r²SCAN+rVV10 gives wurtzite AlN alloyed with La at 8.33% of the cation sites ((0001) film, -1% biaxial strain, one Al44La4N48 SQS) an effective coordination of Al atoms of 4.0, a d_mean(Al), bond length of 1.895 Å, an effective coordination of La atoms of 4.0, a d_mean(La), bond length of 2.301 Å, an effective coordination of N atoms of 3.7 and a d_mean(N), bond length of 1.899 Å. r²SCAN+rVV10 gives wurtzite Al0.83Sc0.17N alloyed with La at 4.17% of the cation sites (σ = 0, single SQS configuration, Al38Sc8La2N48) an effective coordination of Al atoms of 4.0, a d_mean(Al), bond length of 1.906 Å, an effective coordination of La atoms of 4.0, a d_mean(La), bond length of 2.300 Å, an effective coordination of Sc atoms of 4.0 and a d_mean(Sc), bond length of 2.072 Å. r²SCAN+rVV10 gives wurtzite Al0.83Sc0.17N with Lu on 2.08% of the cation sites (stress-free, one quasi-random Al39Sc8LuN48 cell) an effective coordination of Al atoms of 4.0, a d_mean(Al), bond length of 1.901 Å, an effective coordination of Lu atoms of 4.0, a d_mean(Lu), bond length of 2.118 Å, an effective coordination of Sc atoms of 4.0 and a d_mean(Sc), bond length of 2.063 Å. r²SCAN+rVV10 gives layered hexagonal (held flat) Al0.67Sc0.33N with La on 4.17% of the cation sites (stress-free, one quasi-random Al30Sc16La2N48 cell) an effective coordination of Al atoms of 4.3, a d_mean(Al), bond length of 1.976 Å, an effective coordination of Sc atoms of 4.8, a d_mean(Sc), bond length of 2.121 Å, an effective coordination of La atoms of 4.9 and a d_mean(La), bond length of 2.323 Å. r²SCAN+rVV10 gives wurtzite Al0.67Sc0.33N with compensating vacancies on 2.08% of the cation sites and compensating vacancies on 2.08% of the N sites (stress-free, one quasi-random Al31Sc16N47 cell) an effective coordination of Al atoms of 3.9, a d_mean(Al), bond length of 1.900 Å, an effective coordination of Sc atoms of 4.0, a d_mean(Sc), bond length of 2.081 Å, an effective coordination of N atoms of 3.7 and a d_mean(N), bond length of 1.941 Å. r²SCAN+rVV10 predicts that (Ca, Zr)-codoped w-AlN with Ca on 8.33% and Zr on 8.33% of cation sites ((0001) film, +3% biaxial strain, one Al40Ca4Zr4N48 SQS) has an effective coordination of Al atoms of 3.9, a d_mean(Al), bond length of 1.926 Å, an effective coordination of Ca atoms of 4.2, a d_mean(Ca), bond length of 2.293 Å, an effective coordination of Zr atoms of 4.1 and a d_mean(Zr), bond length of 2.096 Å. r²SCAN+rVV10 gives wurtzite AlN alloyed with Lu at 33.3% of the cation sites ((0001) film, -1% biaxial strain, one Al32Lu16N48 SQS) an effective coordination of Al atoms of 4.0, a d_mean(Al), bond length of 1.910 Å, an effective coordination of Lu atoms of 4.0, a d_mean(Lu), bond length of 2.157 Å, an effective coordination of N atoms of 3.6 and a d_mean(N), bond length of 1.955 Å. r²SCAN+rVV10 predicts that layered hexagonal (held flat) Al0.75Sc0.25N with Ge on 6.25% of the cation sites and compensating vacancies on 2.08% of the cation sites (stress-free, one quasi-random Al32Sc12Ge3N48 cell) has an effective coordination of Al atoms of 4.5, a d_mean(Al), bond length of 1.961 Å, an effective coordination of Sc atoms of 4.8, a d_mean(Sc), bond length of 2.101 Å, an effective coordination of Ge atoms of 4.2 and a d_mean(Ge), bond length of 1.915 Å. r²SCAN+rVV10 predicts that wurtzite AlN alloyed with Sc at 16.7% of the cation sites (σ = 0, single SQS configuration, Al40Sc8N48) has an effective coordination of Al atoms of 4.0, a d_mean(Al), bond length of 1.898 Å, an effective coordination of Sc atoms of 4.0, a d_mean(Sc), bond length of 2.063 Å, an effective coordination of N atoms of 3.9 and a d_mean(N), bond length of 1.915 Å. r²SCAN+rVV10 predicts that wurtzite Al0.67Sc0.33N with La on 16.7% of the cation sites ((0001) film at -2% biaxial strain, one quasi-random Al24Sc16La8N48 cell) has an effective coordination of Al atoms of 3.9, a d_mean(Al), bond length of 1.911 Å, an effective coordination of Sc atoms of 4.0, a d_mean(Sc), bond length of 2.098 Å, an effective coordination of La atoms of 4.1 and a d_mean(La), bond length of 2.367 Å. r²SCAN+rVV10 gives wurtzite AlN with Y on 33.3% of the cation sites ((0001) film at +3% biaxial strain, one quasi-random Al32Y16N48 cell) an effective coordination of Al atoms of 3.9, a d_mean(Al), bond length of 1.944 Å, an effective coordination of Y atoms of 4.3, a d_mean(Y), bond length of 2.263 Å, an effective coordination of N atoms of 3.4 and a d_mean(N), bond length of 1.994 Å. r²SCAN+rVV10 predicts that AlN in the zinc blende structure with titanium occupying 4.17% of the cation sites and carbon 4.17% of the anion sites (σ = 0, single SQS configuration, Al46Ti2C2N46) has an effective coordination of Al atoms of 4.0, a d_mean(Al), bond length of 1.896 Å, an effective coordination of Ti atoms of 4.0, a d_mean(Ti), bond length of 1.938 Å, an effective coordination of C atoms of 4.0 and a d_mean(C), bond length of 1.933 Å. r²SCAN+rVV10 gives polar orthorhombic (Pca21) Hf0.5Zr0.5O2 with Al on 12.5% of the cation sites, Ge on 6.25% of the cation sites and compensating vacancies on 3.12% of the O sites (stress-free, one quasi-random Hf13Zr13Al4Ge2O62 cell) (remark: the polar phase is strongly distorted) an effective coordination of Al atoms of 4.7, a d_mean(Al), bond length of 1.861 Å, an effective coordination of Hf atoms of 5.9, a d_mean(Hf), bond length of 2.089 Å, an effective coordination of Zr atoms of 6.4 and a d_mean(Zr), bond length of 2.131 Å. r²SCAN+rVV10 predicts that wurtzite AlN with Mg on 16.7% of the cation sites and Hf on 16.7% of the cation sites (stress-free, one quasi-random Al32Mg8Hf8N48 cell) has an effective coordination of Al atoms of 3.9, a d_mean(Al), bond length of 1.902 Å, an effective coordination of Mg atoms of 3.9, a d_mean(Mg), bond length of 2.060 Å, an effective coordination of Hf atoms of 4.0 and a d_mean(Hf), bond length of 2.042 Å. r²SCAN+rVV10 predicts that B3-type AlN with Er at 16.7% cation-site occupancy (σ = 0, single SQS configuration, Al40Er8N48) has an effective coordination of Al atoms of 4.0, a d_mean(Al), bond length of 1.908 Å, an effective coordination of Er atoms of 4.0, a d_mean(Er), bond length of 2.183 Å, an effective coordination of N atoms of 3.7 and a d_mean(N), bond length of 1.926 Å. r²SCAN+rVV10 gives wurtzite AlN with In on 33.3% of the cation sites ((0001) film at -1% biaxial strain, one quasi-random Al32In16N48 cell) an effective coordination of Al atoms of 4.0, a d_mean(Al), bond length of 1.899 Å, an effective coordination of In atoms of 4.0, a d_mean(In), bond length of 2.119 Å, an effective coordination of N atoms of 3.7 and a d_mean(N), bond length of 1.942 Å. r²SCAN+rVV10 predicts that B3-type Al0.83Sc0.17N with Lu at 4.17% cation-site occupancy (σ = 0, single SQS configuration, Al38Sc8Lu2N48) has an effective coordination of Al atoms of 4.0, a d_mean(Al), bond length of 1.906 Å, an effective coordination of Sc atoms of 4.0, a d_mean(Sc), bond length of 2.064 Å, an effective coordination of Lu atoms of 4.0 and a d_mean(Lu), bond length of 2.134 Å. r²SCAN+rVV10 predicts that Al-Ta co-doped m-ZrO2 (P21/c), 6.25 cat% Al and 6.25 cat% Ta (epitaxially strained to the (001) plane of the polar phase at 0% biaxial strain, in its own lowest-energy orientation, single Zr28Al2Ta2O64 SQS) has an effective coordination of Al atoms of 5.3, a d_mean(Al), bond length of 1.949 Å, an effective coordination of Zr atoms of 6.6, a d_mean(Zr), bond length of 2.138 Å, an effective coordination of Ta atoms of 6.6 and a d_mean(Ta), bond length of 2.042 Å. r²SCAN+rVV10 gives (Ga, La)-codoped w-AlN with Ga on 8.33% and La on 8.33% of cation sites (σ = 0, single SQS configuration, Al40Ga4La4N48) an effective coordination of Al atoms of 4.0, a d_mean(Al), bond length of 1.903 Å, an effective coordination of Ga atoms of 4.0, a d_mean(Ga), bond length of 1.967 Å, an effective coordination of La atoms of 4.0 and a d_mean(La), bond length of 2.299 Å. r²SCAN+rVV10 gives wurtzite AlN with In on 8.33% of the cation sites ((0001) film at +3% biaxial strain, one quasi-random Al44In4N48 cell) an effective coordination of Al atoms of 4.0, a d_mean(Al), bond length of 1.923 Å, an effective coordination of In atoms of 4.0, a d_mean(In), bond length of 2.138 Å, an effective coordination of N atoms of 3.9 and a d_mean(N), bond length of 1.931 Å. r²SCAN+rVV10 predicts that wurtzite AlN with Gd on 33.3% of the cation sites ((0001) film at -3% biaxial strain, one quasi-random Al32Gd16N48 cell) has an effective coordination of Al atoms of 3.9, a d_mean(Al), bond length of 1.903 Å, an effective coordination of Gd atoms of 4.0, a d_mean(Gd), bond length of 2.241 Å, an effective coordination of N atoms of 3.3 and a d_mean(N), bond length of 1.944 Å. r²SCAN+rVV10 gives (Zn, Ti)-codoped w-Al0.67Sc0.33N with Zn on 4.17% and Ti on 4.17% of cation sites (σ = 0, single SQS configuration, Al28Sc16Ti2Zn2N48) an effective coordination of Al atoms of 4.0, a d_mean(Al), bond length of 1.906 Å, an effective coordination of Sc atoms of 4.0, a d_mean(Sc), bond length of 2.075 Å, an effective coordination of Ti atoms of 3.9 and a d_mean(Ti), bond length of 1.936 Å. r²SCAN+rVV10 predicts that wurtzite AlN with 4.17% of the anions replaced by As (Al48N46As2 supercell, cell shape and volume relaxed to zero stress) has an effective coordination of Al atoms of 3.9, a d_mean(Al), bond length of 1.901 Å, an effective coordination of N atoms of 4.0, a d_mean(N), bond length of 1.898 Å, an effective coordination of As atoms of 4.5 and a d_mean(As), bond length of 2.312 Å. r²SCAN+rVV10 gives wurtzite AlN with In on 12.5% of the cation sites and Gd on 12.5% of the cation sites (stress-free, one quasi-random Al36In6Gd6N48 cell) an effective coordination of Al atoms of 4.0, a d_mean(Al), bond length of 1.910 Å, an effective coordination of Gd atoms of 4.0, a d_mean(Gd), bond length of 2.233 Å, an effective coordination of In atoms of 4.0 and a d_mean(In), bond length of 2.141 Å. r²SCAN+rVV10 predicts that rock-salt AlN co-doped with 4.17 at.% Mg and 4.17 at.% Zr (cation basis) (σ = 0, single SQS configuration, Al44Mg2Zr2N48) has an effective coordination of Al atoms of 5.9, a d_mean(Al), bond length of 2.028 Å, an effective coordination of Zr atoms of 6.0, a d_mean(Zr), bond length of 2.134 Å, an effective coordination of Mg atoms of 6.0 and a d_mean(Mg), bond length of 2.122 Å. r²SCAN+rVV10 predicts that baddeleyite-type HfO2 (P21/c) containing compensating V_O on 1.56% of the O sublattice and 6.25% Al (cation basis) that fills in turn neighboring cation planes whose normal is the polar phase's b axis (Hf30Al2O63 supercell, cell shape and volume relaxed to zero stress) has an effective coordination of Al atoms of 4.7, a d_mean(Al), bond length of 1.890 Å, an effective coordination of Hf atoms of 6.6, a d_mean(Hf), bond length of 2.117 Å, an effective coordination of O atoms of 3.3 and a d_mean(O), bond length of 2.103 Å. r²SCAN+rVV10 predicts that (B, Y)-codoped w-AlN with B on 8.33% and Y on 8.33% of cation sites (σ = 0, single SQS configuration, Al40B4Y4N48) has an effective coordination of Al atoms of 4.0, a d_mean(Al), bond length of 1.896 Å, an effective coordination of B atoms of 3.4, a d_mean(B), bond length of 1.597 Å, an effective coordination of Y atoms of 4.0 and a d_mean(Y), bond length of 2.176 Å. r²SCAN+rVV10 predicts that wurtzite Al0.67Sc0.33N alloyed with Ga at 8.33% of the cation sites ((0001) film, +1% biaxial strain, one Al28Sc16Ga4N48 SQS) has an effective coordination of Al atoms of 4.0, a d_mean(Al), bond length of 1.913 Å, an effective coordination of Sc atoms of 4.0, a d_mean(Sc), bond length of 2.084 Å, an effective coordination of Ga atoms of 4.0 and a d_mean(Ga), bond length of 1.966 Å. r²SCAN+rVV10 gives zinc blende Al0.83Sc0.17N with substitutional O on 12.5% of anions, charge-compensated by cation vacancies on 4.17% of the cation sublattice (σ = 0, single SQS configuration, Al38Sc8N42O6) an effective coordination of Al atoms of 4.0, a d_mean(Al), bond length of 1.888 Å, an effective coordination of Sc atoms of 4.1, a d_mean(Sc), bond length of 2.069 Å, an effective coordination of N atoms of 3.8 and a d_mean(N), bond length of 1.912 Å. r²SCAN+rVV10 gives Lu-doped layered hexagonal Al0.75Sc0.25N (4.17% of cation sites, layers held flat) (σ = 0, single SQS configuration, Al34Sc12Lu2N48) an effective coordination of Al atoms of 4.5, a d_mean(Al), bond length of 1.973 Å, an effective coordination of Sc atoms of 4.9, a d_mean(Sc), bond length of 2.108 Å, an effective coordination of Lu atoms of 4.9 and a d_mean(Lu), bond length of 2.158 Å. r²SCAN+rVV10 gives wurtzite AlN with Zn on 8.33% of the cation sites and Hf on 8.33% of the cation sites ((0001) film at +3% biaxial strain, one quasi-random Al40Zn4Hf4N48 cell) an effective coordination of Al atoms of 4.0, a d_mean(Al), bond length of 1.920 Å, an effective coordination of Zn atoms of 3.9, a d_mean(Zn), bond length of 2.069 Å, an effective coordination of Hf atoms of 4.1 and a d_mean(Hf), bond length of 2.065 Å. r²SCAN+rVV10 gives Al,Sc-codoped polar orthorhombic (Pca2_1) Hf0.5Zr0.5O2 with Al on 6.25% and Sc on 6.25% of the cation sites and compensating vacancies on 3.12% of the O sites (σ = 0, single SQS configuration, Hf14Zr14Al2Sc2O62) (remark: a more distorted form of the stress-free polar phase is lower) an effective coordination of Al atoms of 5.0, a d_mean(Al), bond length of 1.904 Å, an effective coordination of Hf atoms of 6.6, a d_mean(Hf), bond length of 2.123 Å, an effective coordination of Zr atoms of 6.5 and a d_mean(Zr), bond length of 2.134 Å.